Calculated properties

r2SCAN+rVV10 gives SnIrMnTi (space group F-43m) a m_e* of 0.66 m_0.